Calculated properties

HF-treated Si(111) (starting termination of one H per top Si, uptake of 3.5 HF per nm²), recoil ejection of SiH2F from the surface, kick along the outward normal to the group SiH2F as a whole, which has 1 Si-Si bond to the surface and whose Si lies 0.64 Å below the highest atom, 1.15 nm² cell at 0 K, one trajectory after a recoil of 4.737 eV / r2SCAN molecular dynamics / greatest force pulling the SiH2F back 2.10 eV/Å / rise of the SiH2F at the greatest force 0.610 Å / angle of its flight from the normal (as the SiH2F comes clear) 23 degrees / kinetic energy of its lateral motion (as the SiH2F comes clear) 0.03 eV / kinetic energy of its rotation and vibration (as the SiH2F comes clear) 0.07 eV / kinetic energy of the slab (as the SiH2F comes clear) 0.64 eV